Computed values

PBEsol (partly with r²SCAN force constants) + T-matrix and Boltzmann transport run on ZnInGaO4 (R3m), Ge on In's site, ordered model, charge +1, no free-carrier scattering, 1e20 defects/cm³, 300 K, relaxation-time approximation (remark: the same calculation in r2SCAN missed its lab check on dopants that give free carriers; the defect's scattering is probably a little low; the real, disordered material conducts heat much less well) finished: MFP at the 50% point of the phonon thermal conductivity accumulation function = 190 nm